{"compound": "AuBiSb", "space_group": "P213", "method": "r²SCAN", "mass density [g/cc]": 10.88, "cohesive energy per atom [eV/atom]": 2.79, "electronic density of states at the Fermi level N(EF) [per eV per atom]": 0.472}
{"compound": "CuHTe", "space_group": "P213, #198", "method": "r2SCAN+rVV10", "mass density [g/cc]": 5.12, "formation energy with respect to competing phases [meV per atom]": 158, "cohesive energy per atom [eV/atom]": 2.88}
{"compound": "KTi7C26S14", "space_group": "P3, #143", "method": "r2SCAN+rVV10", "mass density [g/cc]": 2.46, "formation energy with respect to competing phases [meV per atom]": 26, "cohesive energy per atom [eV/atom]": 6.50, "electronic density of states at the Fermi level N(EF) [per eV per atom]": 0.16}
{"compound": "germanium difluoride (GeF2)", "space_group": "P212121, #19", "method": "r2SCAN+rVV10", "mass density [g/cc]": 4.02, "formation energy with respect to competing phases [meV per atom]": 21, "cohesive energy per atom [eV/atom]": 4.15, "observed": "density = 3.64 g/cm³ (orthorhombic, 298 K), cohesive energy = 4.19 eV per atom (heats of formation)"}
{"compound": "Na2PdSe2", "space_group": "Immm, #71", "method": "r2SCAN+rVV10", "mass density [g/cc]": 4.74, "formation energy with respect to competing phases [meV per atom]": 13, "cohesive energy per atom [eV/atom]": 3.35}
{"compound": "In2Se2S", "space_group": "I41/amd, #141", "method": "r2SCAN+rVV10", "mass density [g/cc]": 5.23, "formation energy with respect to competing phases [meV per atom]": 22, "cohesive energy per atom [eV/atom]": 3.42}
{"compound": "TiTeO5", "space_group": "P21/c", "method": "r2SCAN+rVV10", "mass density [g/cc]": 5.53, "formation energy with respect to competing phases [meV per atom]": 15, "cohesive energy per atom [eV/atom]": 5.11}
{"compound": "Zr7Rh3B16", "space_group": "R-3m", "method": "r²SCAN", "mass density [g/cc]": 6.82, "formation energy with respect to competing phases [meV per atom]": 48, "cohesive energy per atom [eV/atom]": 6.86, "electronic density of states at the Fermi level N(EF) [per eV per atom]": 0.23}
{"compound": "Cu2Si2As2SeS", "space_group": "Pm, #6", "method": "r²SCAN", "mass density [g/cc]": 4.65, "formation energy with respect to competing phases [meV per atom]": 2, "cohesive energy per atom [eV/atom]": 3.85}
{"compound": "WMoO6", "space_group": "Pc, #7", "method": "r²SCAN", "mass density [g/cc]": 5.83, "formation energy with respect to competing phases [meV per atom]": 8, "cohesive energy per atom [eV/atom]": 6.01}
{"compound": "Pd5Se4", "space_group": "P21/c", "method": "r²SCAN", "mass density [g/cc]": 8.32, "formation energy with respect to competing phases [meV per atom]": 31, "cohesive energy per atom [eV/atom]": 3.73, "electronic density of states at the Fermi level N(EF) [per eV per atom]": 0.39}
{"compound": "Sr2Ga2O5", "space_group": "Ima2, #46", "method": "r²SCAN", "mass density [g/cc]": 5.49, "formation energy with respect to competing phases [meV per atom]": 25, "cohesive energy per atom [eV/atom]": 5.18}
{"compound": "YGe2", "space_group": "Cmcm, #63", "method": "r²SCAN", "mass density [g/cc]": 6.03, "formation energy with respect to competing phases [meV per atom]": 31, "cohesive energy per atom [eV/atom]": 4.62, "electronic density of states at the Fermi level N(EF) [per eV per atom]": 0.42}
{"compound": "K2Zn(SO4)2·6H2O", "space_group": "P21/c", "method": "r²SCAN", "mass density [g/cc]": 2.28, "formation energy with respect to competing phases [meV per atom]": -8, "cohesive energy per atom [eV/atom]": 3.87, "observed": "density = 2.2458 g/cm³ (293 K)"}
{"compound": "Zr16N17", "space_group": "P-1, #2", "method": "r²SCAN", "mass density [g/cc]": 6.93, "formation energy with respect to competing phases [meV per atom]": 6, "cohesive energy per atom [eV/atom]": 7.14, "electronic density of states at the Fermi level N(EF) [per eV per atom]": 0.27}
{"compound": "Ti2In2O", "space_group": "P-3m1", "method": "r2SCAN+rVV10", "mass density [g/cc]": 6.94, "formation energy with respect to competing phases [meV per atom]": 226, "cohesive energy per atom [eV/atom]": 4.68, "electronic density of states at the Fermi level N(EF) [per eV per atom]": 0.73}
{"compound": "monoclinic Pt3Si", "method": "GGA-PBEsol", "mass density [g/cc]": 17.44, "formation energy with respect to competing phases [meV per atom]": 24, "electronic density of states at the Fermi level N(EF) [per eV per atom]": 0.17, "observed": "density = 17.56 g/cm³ (α, low-temperature, GePt3 type)"}
{"compound": "PdGaGeIrTe2", "space_group": "Pca21", "method": "rev-vdW-DF2", "mass density [g/cc]": 9.39, "formation energy with respect to competing phases [meV per atom]": 26, "electronic density of states at the Fermi level N(EF) [per eV per atom]": 0.07}
{"compound": "KBa3CdAsS3", "space_group": "R3m, #160", "method": "r²SCAN", "mass density [g/cc]": 4.09, "formation energy with respect to competing phases [meV per atom]": 64, "cohesive energy per atom [eV/atom]": 3.94}
{"compound": "Ca5Mo4O16(AsO4)", "space_group": "I41/a, #88", "method": "r2SCAN+U", "mass density [g/cc]": 4.22, "formation energy with respect to competing phases [meV per atom]": 40, "electronic density of states at the Fermi level N(EF) [per eV per atom]": 0.31}
{"compound": "Ba2FeTiO6", "space_group": "I4/mmm, #139", "method": "r²SCAN", "mass density [g/cc]": 6.19, "formation energy with respect to competing phases [meV per atom]": 60, "cohesive energy per atom [eV/atom]": 5.82}
{"compound": "Ba3In6Al6Si6O32F2", "space_group": "P-1", "method": "r²SCAN", "mass density [g/cc]": 4.29, "formation energy with respect to competing phases [meV per atom]": 32, "cohesive energy per atom [eV/atom]": 5.85}
{"compound": "K2BaAu4", "space_group": "Immm, #71", "method": "r²SCAN", "mass density [g/cc]": 7.77, "formation energy with respect to competing phases [meV per atom]": 29}
{"compound": "BiMgTe", "space_group": "R-3m, #166", "method": "r²SCAN", "mass density [g/cc]": 5.58, "formation energy with respect to competing phases [meV per atom]": 83, "cohesive energy per atom [eV/atom]": 2.71, "electronic density of states at the Fermi level N(EF) [per eV per atom]": 0.01}
{"compound": "Co2TaSbO6", "space_group": "P-3", "method": "r2SCAN+U+rVV10", "mass density [g/cc]": 6.63, "formation energy with respect to competing phases [meV per atom]": 29}
{"compound": "Sc2NiGe6", "space_group": "Cmce, #64", "method": "BEEF-vdW", "mass density [g/cc]": 5.99, "electronic density of states at the Fermi level N(EF) [per eV per atom]": 0.25}
{"compound": "Hf18Si19", "space_group": "P-4m2, #115", "method": "DFT-LDA", "mass density [g/cc]": 10.29, "formation energy with respect to competing phases [meV per atom]": 44, "electronic density of states at the Fermi level N(EF) [per eV per atom]": 0.23}
{"compound": "Sr7Ga2Sn23O32", "space_group": "P1", "method": "HSE", "mass density [g/cc]": 5.38}
{"compound": "Li3Zr2Ir4Te12", "space_group": "P-3m1, #164", "method": "r2SCAN+D4", "mass density [g/cc]": 8.13, "formation energy with respect to competing phases [meV per atom]": 48, "electronic density of states at the Fermi level N(EF) [per eV per atom]": 0.37}
{"compound": "Li8Ag32IF39", "space_group": "P4, #75", "method": "r²SCAN", "mass density [g/cc]": 6.77, "formation energy with respect to competing phases [meV per atom]": 33, "cohesive energy per atom [eV/atom]": 3.26}
{"compound": "SrLaAlTiO6", "space_group": "P4bm", "method": "r²SCAN", "mass density [g/cc]": 5.79, "cohesive energy per atom [eV/atom]": 6.63}
{"compound": "Sr4Pt", "space_group": "Cmce, #64", "method": "r2SCAN+rVV10", "mass density [g/cc]": 4.02, "formation energy with respect to competing phases [meV per atom]": 1, "cohesive energy per atom [eV/atom]": 3.21, "electronic density of states at the Fermi level N(EF) [per eV per atom]": 0.64}